Simulation summary

rutile MgF2 (P42/mnm), P on F's site by DFT (r2SCAN) → Q_Bader(P), q = +4 2.43 e, Q_Bader(P), q = +3 1.63 e, Q_Bader(P), q = +2 0.84 e, Q_Bader(P), q = +1 0.02 e, Q_Bader(P), q = 0 -0.74 e, Q_Bader(P), q = -1 -1.45 e
cubic SrTiO3 (Pm-3m), P on O's site by DFT (r2SCAN) → Q_Bader(P), q = +5 2.34 e, Q_Bader(P), q = +3 1.07 e, Q_Bader(P), q = -1 -1.30 e
molybdenite (MoS2) (P63/mmc, no. 194), P atom occupying a S lattice site by r²SCAN+rVV10 → Q_Bader(P), q = -1 -0.49 e
cubic AlSb, P atom occupying an Al lattice site by r²SCAN+rVV10 → Q_Bader(P), q = +2 -0.51 e, Q_Bader(P), q = +1 -0.42 e, Q_Bader(P), q = 0 -0.34 e, Q_Bader(P), q = -1 -0.49 e